Simulation summary

Formula, Space group, Functional, Isotropic shear modulus μ (Hill approximation) [GPa], E_VRH [GPa], Poisson's ratio (Voigt–Reuss–Hill average), Aggregate compressional wave velocity VP [km s⁻¹], Transverse acoustic velocity vT in polycrystalline form [km s⁻¹], Debye temperature derived from elastic moduli [K]
Ga1 In1 N6 Y4, C2/m, PET-OMat-S (machine-learned potential), 76.50, 196.8, 0.286, 6.380, 3.492, 483.7